Formula; System; Functional; Remark; Shortest Sr–C bond [angstrom]; Maximum Sr–C bond length [angstrom]; Shortest Sr–O_surf bond distance [angstrom]; d_max(Sr–O) to the surface [angstrom]; Vertical offset Δz from the highest non-H atom of the pre-adsorption surface [angstrom]
(101)-oriented α-cristobalite SiO2 with a single-silanol surface concentration of 4.9 × 10¹⁴ cm⁻²; "Sr atom (in C10H15Sr; bonded to 5 C, and to 4 O of the surface) of reacted Sr(C5Me5)2 (split into C10H15Sr (on O) and C10H16 (with H from the slab, with no bond to the surface)), adsorbate coverage of 0.61 per nm²"; r²SCAN+rVV10; other products may be lower; 2.73; 2.79; 2.36; 2.81; 0.7